Compound  Case  Functional  Zero-point energy correction [eV]
gaseous In(NMe2)⁺  doublet, cation of: (dimethylamido)indium  ωB97X-D3(BJ)  2.156
gaseous BaH2⁺  doublet, rearranged, cation of: barium dihydride  ωB97X-D3(BJ)  0.317